DFT results

Crystal, Case, Theory, Remark, "Cl 2p3/2 core-level binding energy (CLBE, from the surface's pre-adsorption vacuum level, aligned to one measured peak) [eV]"
clean Cu₂O(111), "Cl atom (in Cl2HSi; bonded to Si, and to Cu of the surface) of reacted SiHCl3 (split into Cl2HSi (on Cu and O) and Cl (on Cu)), areal coverage of 0.81 per square nanometer", r2SCAN ΔSCF on r2SCAN+rVV10 geometries, "its lab check passed, but had no case like this; another termination may be more stable; the surface is metastable, as it has a lower form; includes a rearrangement of the slab; other products may be lower", 205.70